First-principles data

the reaction CH3CH2I* → CH2CH2I* + H* on Mo(110) precovered with 1.1 PhMe per nm², 1.75 nm² cell / harmonic transition-state theory on optB88-vdW//rev-vdW-DF2 (remark: the same calculation in rev-vdW-DF2 missed its lab check on clean surfaces' barriers; the path may rise further; only an estimate, as no saddle converged; further bonds break past the saddle) / log10 of the forward rate constant in s⁻¹ at 200 °C 10.8 / log10 of the forward rate constant in s⁻¹ at 300 °C 11.0 / log10 of the forward rate constant in s⁻¹ at 400 °C 11.2
reaction Ru(EtCp)(dmpd)* + O* → Ru(cyclo[C(CH2CH3)CCHCHCH])(dmpd)* + OH* on Ru(10-15), dmpd: 2,4-dimethylpentadienyl / harmonic transition-state theory on rev-vdW-DF2 (remark: this method missed its lab check on barriers; the barrier may be far too high, as the path may not begin at the reactant's lowest pose) / log10 k_fwd (s⁻¹ per site, unit coverages) at 200 °C -0.8 / log10 k_fwd (s⁻¹ per site, unit coverages) at 300 °C 1.7 / log10 k_fwd (s⁻¹ per site, unit coverages) at 400 °C 3.4
*HfHCl₂ → *HfCl₂ + *H on the Hf/N-terminated HfN(100) facet / harmonic transition-state theory on rev-vdW-DF2 (remark: this method missed its lab check on barriers) / log10 of the forward rate constant in s⁻¹ at 200 °C 5.3 / log10 of the forward rate constant in s⁻¹ at 300 °C 6.7 / log10 of the forward rate constant in s⁻¹ at 400 °C 7.7 / log10 of the reverse rate constant in s⁻¹ at 300 °C, per site at unit coverages 9.4
CH₃CH(CH₃)NH₂* → CH₃CH(CH₃)NH* + H* on the Al-terminated NiAl(100) surface / harmonic transition-state theory on r²SCAN+rVV10//rev-vdW-DF2 (remark: the same calculation in rev-vdW-DF2 missed its lab check on barriers) / log10 of the forward rate constant in s⁻¹ at 200 °C 5.4 / log10 of the forward rate constant in s⁻¹ at 300 °C 6.7 / log10 of the forward rate constant in s⁻¹ at 400 °C 7.7 / log10 of the reverse rate constant in s⁻¹ at 300 °C, per site at unit coverages -3.3 / log10 of the reactive uptake coefficient per gas-surface collision at T = 300 °C 0.0